First-principles data

RPBE-D3//r2SCAN+rVV10 run on Si(OEt)4 adsorbed on Si0.5Ge0.5(100), with OH on each dimer's Si and H on its Ge, on alternate sides of the row, coverage 0.82 per nm², intact (remark: not checked against measurements; one random arrangement of the alloy) finished: electronic adsorption energy ΔE_ads, exothermic negative = -0.95 eV
rev-vdW-DF2 run on IrCl(CO)3/IrAl(110) adsorption system (Al/Ir-terminated, 5.9 CH3/nm² preadsorbed), periodic surface cell of 1.02 square nanometres (remark: this method missed its lab check on clean surfaces) finished: adsorbate binding energy (negative = attractive) = -2.62 eV
rev-vdW-DF2 run on CH3 adsorbed on Ni-terminated δ-Ni2Si(100) (axes b < a < c) precovered with 7.6 CH3 per nm², 1.05 nm² cell (remark: this method missed its lab check on clean surfaces; the layer rearranges into a higher form than its reference, and a lower one may exist; the search may have missed a lower arrangement of the layer) finished: adsorbate binding energy (negative = attractive) = -0.92 eV, adsorption energy penalty vs. the clean surface (positive = weaker binding) = 1.26 eV
RPBE-D3//r2SCAN+rVV10 run on hexafluorobutadiene adsorbed on fluorinated bixbyite Y2O3(111), with 3.1 bridging F per nm², molecular adsorbate, areal density 0.52 nm⁻² (remark: not checked against measurements; at best metastable, as a reacted form is lower in r2SCAN+rVV10) finished: electronic adsorption energy ΔE_ads, exothermic negative = -1.40 eV
r2SCAN+rVV10//rev-vdW-DF2 run on atomic chlorine adsorbed on the Al-terminated (110) surface of Al3Ti with 5.7 preadsorbed Al(CH3) per nm², periodic surface cell of 1.4 square nanometres (remark: the same calculation in rev-vdW-DF2 missed its lab check on clean surfaces; an adsorbed state may be short-lived; the layer has a lower arrangement that the search missed; the search may have missed a lower arrangement of the layer) finished: adsorbate binding energy (negative = attractive) = -3.65 eV, adsorption energy penalty vs. the clean surface (positive = weaker binding) = 0.09 eV
RPBE//rev-vdW-DF2 run on SiH3Cl adsorbed on Si-terminated tetragonal WSi2(112) precovered with 9.6 CO per nm², 1.24 nm² cell (remark: the same calculation in rev-vdW-DF2 missed its lab check on clean surfaces; the surface itself rearranges; the layer rearranges into a lower form than its reference; an adsorbed state may be short-lived; the layer has a lower arrangement that the search missed; the search may have missed a lower arrangement of the layer; may include a further rebuilding of the surface; the layer is metastable) finished: adsorbate binding energy (negative = attractive) = 0.52 eV, adsorption energy penalty vs. the clean surface (positive = weaker binding) = 0.38 eV
rev-vdW-DF2 run on Si(OEt)4 adsorbed on bare Al(111), molecular adsorbate, areal density 0.91 nm⁻² (remark: the same calculation in r2SCAN+rVV10 missed its lab check) finished: electronic adsorption energy ΔE_ads, exothermic negative = -0.93 eV
r2SCAN+rVV10 run on RuCp2 adsorbed on GaN(0001), with three F for every four top Ga atoms, molecular adsorbate, areal density 0.95 nm⁻² (remark: not checked against measurements; the slab has an unscreened polarization field; a bond of the surface opens) finished: electronic adsorption energy ΔE_ads, exothermic negative = -1.59 eV
RPBE//rev-vdW-DF2 run on SiHCl3/NiSi(111) (Ni/Si termination, Cp precoverage 1.9 nm⁻²), periodic surface cell of 1.54 square nanometres (remark: the same calculation in rev-vdW-DF2 missed its lab check on clean surfaces) finished: adsorbate binding energy (negative = attractive) = 0.14 eV
rev-vdW-DF2 run on CH3 adsorbed on Rh(111) precovered with 1.9 (EtCp) per nm², 1.57 nm² cell (remark: this method missed its lab check on clean surfaces) finished: adsorbate binding energy (negative = attractive) = -1.99 eV
rev-vdW-DF2 run on N2H4 adsorbed on Ru(0001) precovered with 2.0 tmm per nm², 1.02 nm² cell, tmm: trimethylenemethane (remark: this method missed its lab check on clean surfaces) finished: adsorbate binding energy (negative = attractive) = -1.33 eV, adsorption energy penalty vs. the clean surface (positive = weaker binding) = 0.41 eV
rev-vdW-DF2 run on SiH3(NMe2) adsorbed on bare WC(0001), ending in W, molecular adsorbate, areal density 1.14 nm⁻² (remark: the same calculation in r2SCAN+rVV10 missed its lab check) finished: electronic adsorption energy ΔE_ads, exothermic negative = -3.38 eV
ωB97M-V//r2SCAN+rVV10 run on CH2F2/m-HfO2(-111) (clean surface), molecular adsorbate, areal density 0.76 nm⁻² (remark: not checked against measurements) finished: electronic adsorption energy ΔE_ads, exothermic negative = -0.88 eV
rev-vdW-DF2 run on cyclo[CH2CH2CH2CH2CH2CH2CH2CH2] adsorbed on Al/Cu-terminated θ-CuAl2(101) (remark: this method missed its lab check) finished: adsorbate binding energy (negative = attractive) = -0.51 eV, reaction energy of formation from gaseous CH4 and gaseous H2 = 4.96 eV
rev-vdW-DF2 run on adsorbed Si3H8 on the Si-terminated (111) surface of C54-phase TiSi2 at a C6H6 precoverage of 1.7 nm⁻², periodic surface cell of 1.82 square nanometres (remark: this method missed its lab check on clean surfaces; a pose with a barely broken bond is lower; an adsorbed state may be short-lived; it may split as it lands) finished: adsorbate binding energy (negative = attractive) = -0.63 eV
rev-vdW-DF2 run on ZrCl4 adsorbed on Al-terminated D023-ZrAl3(110) (remark: this method missed its lab check) finished: adsorbate binding energy (negative = attractive) = -2.44 eV, energy of formation from Zr(s), HCl(g) and H2(g) = -7.95 eV
HSE06-D3//r2SCAN+rVV10 run on WF6 adsorbed on α-cristobalite SiO2(101) with 4.9 NH2 per nm², molecular adsorbate, areal density 0.61 nm⁻² (remark: not checked against measurements; the surface is metastable, as it has a lower form) finished: electronic adsorption energy ΔE_ads, exothermic negative = -0.90 eV
r2SCAN+rVV10 run on AsH3 on chlorinated rutile TiO2(110) (2.6 terminal Cl and 2.6 bridging Cl per nm²), molecular adsorbate, areal density 0.87 nm⁻² (remark: not checked against measurements; depends on the slab's thickness) finished: electronic adsorption energy ΔE_ads, exothermic negative = -0.82 eV
rev-vdW-DF2 run on SiH3I/CoSi2(110) with mixed Co/Si termination (remark: this method missed its lab check) finished: adsorbate binding energy (negative = attractive) = -1.45 eV, formation energy referenced to gas-phase SiH4, HI and H2 = -2.10 eV
RPBE-D3//r2SCAN+rVV10 run on Mo(CO)6 adsorbed on bare In0.5Ga0.5As(110), coverage 0.69 per nm², intact (remark: the same calculation in r2SCAN+rVV10 missed its lab check; the alloy is an ordered stand-in) finished: electronic adsorption energy ΔE_ads, exothermic negative = -0.45 eV
optB88-vdW//rev-vdW-DF2 run on CH3OH adsorbed on Hf/N-terminated HfN(100) (remark: the same calculation in rev-vdW-DF2 missed its lab check) finished: adsorbate binding energy (negative = attractive) = -0.96 eV, formation energy referenced to gas-phase CH4, H2O and H2 = 0.19 eV
r2SCAN+rVV10 run on CoCp2 adsorbed on bare MgO(100), coverage 0.71 per nm², intact (remark: not checked against measurements) finished: electronic adsorption energy ΔE_ads, exothermic negative = -0.57 eV
rev-vdW-DF2 run on NbCl5 adsorbed on Si-terminated NbSi2(10-12) precovered with 9.8 H per nm², 1.53 nm² cell (remark: this method missed its lab check on clean surfaces; the surface itself rearranges; the layer rearranges into a higher form than its reference, and a lower one may exist) finished: adsorbate binding energy (negative = attractive) = -1.52 eV
r2SCAN+rVV10 run on acetylacetone (enol) adsorbed on zinc-blende ZnS(110), with one H2S for each top Zn, a third of them split into SH and H, molecular adsorbate, areal density 0.82 nm⁻² (remark: not checked against measurements) finished: electronic adsorption energy ΔE_ads, exothermic negative = -0.63 eV